r²SCAN + SOC predicts that AgN2HO6 in C2/c has a spin-orbit-induced spin splitting in the valence band of 0.00 meV, a spin-splitting parameter α of the valence band of 0.00 eV Å, a SOC-induced conduction-band spin splitting of 0.00 meV and a conduction-band spin-splitting coefficient α of 0.00 eV Å.

r²SCAN + SOC gives C18H4F10N2O in P1 a spin-orbit-induced spin splitting in the valence band of 0.00 meV and a SOC-induced conduction-band spin splitting of 0.00 meV.

r²SCAN + SOC predicts that InSnCl3 in R-3 has a spin-orbit-induced spin splitting in the valence band of 0.00 meV, a spin-splitting parameter α of the valence band of 0.00 eV Å, a SOC-induced conduction-band spin splitting of 0.00 meV and a conduction-band spin-splitting coefficient α of 0.00 eV Å.

r²SCAN + SOC predicts that KCuS in Pnma has a spin-orbit-induced spin splitting in the valence band of 0.00 meV, a spin-splitting parameter α of the valence band of 0.00 eV Å, a SOC-induced conduction-band spin splitting of 0.00 meV and a conduction-band spin-splitting coefficient α of 0.00 eV Å.

r²SCAN + SOC gives RbTl2In3Br6 in C2/m a spin-orbit-induced spin splitting in the valence band of 0.00 meV, a spin-splitting parameter α of the valence band of 0.00 eV Å, a SOC-induced conduction-band spin splitting of 0.00 meV and a conduction-band spin-splitting coefficient α of 0.00 eV Å.

r²SCAN + SOC gives C9H21P in P-1 a spin-orbit-induced spin splitting in the valence band of 0.00 meV, a spin-splitting parameter α of the valence band of 0.00 eV Å, a SOC-induced conduction-band spin splitting of 0.00 meV and a conduction-band spin-splitting coefficient α of 0.00 eV Å.

r²SCAN + SOC predicts that C12H44N4O16P4 in P-1 has a spin-orbit-induced spin splitting in the valence band of 0.00 meV, a spin-splitting parameter α of the valence band of 0.00 eV Å, a SOC-induced conduction-band spin splitting of 0.00 meV and a conduction-band spin-splitting coefficient α of 0.00 eV Å.

r²SCAN + SOC gives Ag2HfTeO6 in R3 a spin-orbit-induced spin splitting in the valence band of 20 meV and a SOC-induced conduction-band spin splitting of 0.00 meV.

r²SCAN + SOC gives InPSe3S in P1 a spin-orbit-induced spin splitting in the valence band of 3 meV, a spin-splitting parameter α of the valence band of 0.15 eV Å, a SOC-induced conduction-band spin splitting of 0.00 meV and a conduction-band spin-splitting coefficient α of 0.10 eV Å.

r²SCAN + SOC predicts that Cd3Sc2Ge3O12 in Ia-3d has a spin-orbit-induced spin splitting in the valence band of 0.00 meV, a spin-splitting parameter α of the valence band of 0.00 eV Å, a SOC-induced conduction-band spin splitting of 0.00 meV and a conduction-band spin-splitting coefficient α of 0.00 eV Å.

r²SCAN + SOC gives C11H12FIN4O3 in P1 a spin-orbit-induced spin splitting in the valence band of 0.00 meV and a SOC-induced conduction-band spin splitting of 0.00 meV.

r²SCAN + SOC gives C8H7BrClNO in P21/c a spin-orbit-induced spin splitting in the valence band of 0.00 meV, a spin-splitting parameter α of the valence band of 0.00 eV Å, a SOC-induced conduction-band spin splitting of 0.00 meV and a conduction-band spin-splitting coefficient α of 0.00 eV Å.

r²SCAN + SOC gives Fr2TaOCl5 in I4mm a spin-orbit-induced spin splitting in the valence band of 0.00 meV and a SOC-induced conduction-band spin splitting of 0.00 meV.

r²SCAN + SOC predicts that Cs2SiTeS2 in C2/m has a spin-orbit-induced spin splitting in the valence band of 0.00 meV, a spin-splitting parameter α of the valence band of 0.00 eV Å, a SOC-induced conduction-band spin splitting of 0.00 meV and a conduction-band spin-splitting coefficient α of 0.00 eV Å.

r²SCAN + SOC gives Rb4CdU3O12 in Im-3m a spin-orbit-induced spin splitting in the valence band of 0.00 meV, a spin-splitting parameter α of the valence band of 0.00 eV Å, a SOC-induced conduction-band spin splitting of 0.00 meV and a conduction-band spin-splitting coefficient α of 0.00 eV Å.

r²SCAN + SOC predicts that K2PbSc2O6 in C2/m has a spin-orbit-induced spin splitting in the valence band of 0.00 meV, a spin-splitting parameter α of the valence band of 0.00 eV Å, a SOC-induced conduction-band spin splitting of 0.00 meV and a conduction-band spin-splitting coefficient α of 0.00 eV Å.

r²SCAN + SOC gives Cs3Pb2CdCl9 in P-3m1 a spin-orbit-induced spin splitting in the valence band of 0.00 meV, a spin-splitting parameter α of the valence band of 0.00 eV Å, a SOC-induced conduction-band spin splitting of 0.00 meV and a conduction-band spin-splitting coefficient α of 0.00 eV Å.

r²SCAN + SOC gives SrPdO3 in Pnma a spin-orbit-induced spin splitting in the valence band of 0.00 meV, a spin-splitting parameter α of the valence band of 0.00 eV Å, a SOC-induced conduction-band spin splitting of 0.00 meV and a conduction-band spin-splitting coefficient α of 0.00 eV Å.

r²SCAN + SOC predicts that Ba4Sb2SiSe11 in Cmc21 has a spin-orbit-induced spin splitting in the valence band of 0.00 meV and a SOC-induced conduction-band spin splitting of 0.00 meV.

r²SCAN + SOC predicts that Cs3Br2Cl in Immm has a spin-orbit-induced spin splitting in the valence band of 0.00 meV, a spin-splitting parameter α of the valence band of 0.00 eV Å, a SOC-induced conduction-band spin splitting of 0.00 meV and a conduction-band spin-splitting coefficient α of 0.00 eV Å.

r²SCAN + SOC gives C13H9BrN2 in P-1 a spin-orbit-induced spin splitting in the valence band of 0.00 meV, a spin-splitting parameter α of the valence band of 0.00 eV Å, a SOC-induced conduction-band spin splitting of 0.00 meV and a conduction-band spin-splitting coefficient α of 0.00 eV Å.

r²SCAN + SOC gives BaAgAs in I41md a spin-orbit-induced spin splitting in the valence band of 18 meV, a SOC-induced conduction-band spin splitting of 0.00 meV and a conduction-band spin-splitting coefficient α of 0.25 eV Å.

r²SCAN + SOC predicts that CsLiThF6 in P312 has a spin-orbit-induced spin splitting in the valence band of 220 meV, a SOC-induced conduction-band spin splitting of 0.00 meV and a conduction-band spin-splitting coefficient α of 0.05 eV Å.

r²SCAN + SOC gives RbKIn2O2 in Cm a spin-orbit-induced spin splitting in the valence band of 2 meV and a SOC-induced conduction-band spin splitting of 5 meV.

r²SCAN + SOC gives ScMgIrSn in F-43m a spin-orbit-induced spin splitting in the valence band of 12 meV, a SOC-induced conduction-band spin splitting of 0.00 meV and a conduction-band spin-splitting coefficient α of 0.06 eV Å.

r²SCAN + SOC predicts that BaSrAuAs in F-43m has a spin-orbit-induced spin splitting in the valence band of 0.00 meV, a spin-splitting parameter α of the valence band of 0.16 eV Å and a SOC-induced conduction-band spin splitting of 1 meV.

r²SCAN + SOC predicts that Cs2KAgO2 in Pnnm has a spin-orbit-induced spin splitting in the valence band of 0.00 meV, a spin-splitting parameter α of the valence band of 0.00 eV Å, a SOC-induced conduction-band spin splitting of 0.00 meV and a conduction-band spin-splitting coefficient α of 0.00 eV Å.

r²SCAN + SOC gives beta-MgCl2 a spin-orbit-induced spin splitting in the valence band of 0.00 meV, a spin-splitting parameter α of the valence band of 0.00 eV Å, a SOC-induced conduction-band spin splitting of 0.00 meV and a conduction-band spin-splitting coefficient α of 0.00 eV Å.

r²SCAN + SOC predicts that Mg2SnSiN4 in I-42m has a spin-orbit-induced spin splitting in the valence band of 0.00 meV and a SOC-induced conduction-band spin splitting of 0.00 meV.

r²SCAN + SOC predicts that BaBeSiO4 in Cm has a spin-orbit-induced spin splitting in the valence band of 0.00 meV and a SOC-induced conduction-band spin splitting of 0.00 meV.

r²SCAN + SOC gives K2AgPaSe4 in P2/m a spin-orbit-induced spin splitting in the valence band of 0.00 meV, a spin-splitting parameter α of the valence band of 0.00 eV Å, a SOC-induced conduction-band spin splitting of 0.00 meV and a conduction-band spin-splitting coefficient α of 0.00 eV Å.

r²SCAN + SOC gives KScSe2 in R-3m a spin-orbit-induced spin splitting in the valence band of 0.00 meV, a spin-splitting parameter α of the valence band of 0.00 eV Å, a SOC-induced conduction-band spin splitting of 0.00 meV and a conduction-band spin-splitting coefficient α of 0.00 eV Å.